{"compound": "BaCaBiF", "space_group": "P4/nmm", "method": "PBEsol", "calculated band gap [eV]": 0.93}
{"compound": "ordered ScTe0.75Se0.25", "space_group": "Cmmm", "system": "-2.4% strain applied along the [100] axis", "method": "r2SCAN", "calculated band gap [eV]": 0.00}
{"compound": "Co2Ni2PtAl5", "space_group": "P2/m", "method": "LDA", "calculated band gap [eV]": 0.00}
{"compound": "Mg7MnO8", "space_group": "P4/mmm", "system": "+0.5% uniaxial strain along [110]", "method": "PBEsol+DMFT", "calculated band gap [eV]": 3.75}